Simulation summary

Calculations on CaAl2Ge2 in C2/m with hybrid DFT (HSE06) yield a DOS within ~0.4 eV of E_F of 0.060 states/eV per atom.

With LAK, we obtain for Mg4Pd3AuAl2 in C2 a DOS within ~0.4 eV of E_F of 0.333 states/eV per atom.

Calculations on Ni2PtAg3Bi6 in R-3 (under biaxial strain of -0.5% in the (0001) plane) with AM05 yield a DOS within ~0.4 eV of E_F of 0.402 states/eV per atom.

With DFT (PBEsol), we obtain for TaV3WRu in Imm2 a DOS within ~0.4 eV of E_F of 0.692 states/eV per atom, a modulus of rigidity (Hill average) of 95.68 GPa, an aggregate Young's modulus Y (VRH) of 254.1 GPa, a largest normal-mode wavenumber at the simulation cell's Brillouin-zone center of 313.8 cm⁻¹, a mixing enthalpy with respect to P4/mmm Ta4WRu and P4/mmm V4WRu of 36.73 meV/atom and a ν_H of 0.328.

Calculations on CuSn4 in Ccce with N12 yield a DOS within ~0.4 eV of E_F of 0.439 states/eV per atom.

With rev-vdW-DF2, we obtain for MnPb2 in I4/mcm (fixed MnSn2 cell) a DOS within ~0.4 eV of E_F of 0.664 states/eV per atom, a spin polarization around the Fermi energy of -19.22 % and a highest spin magnetic moment among all atomic sites of 2.388 Bohr magnetons.

With DFT (PBEsol), we obtain for Ru2Ni4Al3Ge3 in I4/mmm a DOS within ~0.4 eV of E_F of 0.431 states/eV per atom, a modulus of rigidity (Hill average) of 56.91 GPa, an aggregate Young's modulus Y (VRH) of 154.8 GPa, a largest normal-mode wavenumber at the simulation cell's Brillouin-zone center of 341.5 cm⁻¹, a ν_H of 0.360 and a longitudinal acoustic velocity (polycrystalline average) of 5.622 km s⁻¹.

With DFT (PBEsol), we obtain for CaPt5Bi6 in R32 a DOS within ~0.4 eV of E_F of 0.454 states/eV per atom and a largest normal-mode wavenumber at the simulation cell's Brillouin-zone center of 173.1 cm⁻¹.

Calculations on Y3Lu5O4 in C2 with TM yield a DOS within ~0.4 eV of E_F of 0.613 states/eV per atom.

With TM, we obtain for Zr3Ti3AgIn in R3 a DOS within ~0.4 eV of E_F of 1.116 states/eV per atom.

Calculations on LaLuScAg3 in I4/mmm with DFT (PBEsol) yield a DOS within ~0.4 eV of E_F of 0.906 states/eV per atom.

Calculations on B1 lutetium monoselenide with N12 (remark: doubtful: it relaxed to a cell whose proportions differ from the given one's by over 8%) yield a DOS within ~0.4 eV of E_F of 0.433 states/eV per atom and a largest normal-mode wavenumber at the simulation cell's Brillouin-zone center of 190.4 cm⁻¹.

Calculations on TiNb3S5Se3 in P3m1 with optPBE-vdW yield a DOS within ~0.4 eV of E_F of 0.515 states/eV per atom.

Calculations on La2Rh3Ni in R-3m with DFT (r2SCAN) yield a DOS within ~0.4 eV of E_F of 0.585 states/eV per atom, a modulus of rigidity (Hill average) of 39.38 GPa, an aggregate Young's modulus Y (VRH) of 107.8 GPa, an elastic stiffness constant C11 of 199.2 GPa, an elastic stiffness constant C12 of 104.1 GPa and an elastic stiffness constant C13 of 103.1 GPa.

With r²SCAN+D3(BJ), we obtain for Te in Fmmm a DOS within ~0.4 eV of E_F of 0.624 states/eV per atom and a largest normal-mode wavenumber at the simulation cell's Brillouin-zone center of 140.6 cm⁻¹.

Calculations on ZrW3Se7Te in P3m1 with r²SCAN+D3(BJ) yield a DOS within ~0.4 eV of E_F of 0.165 states/eV per atom.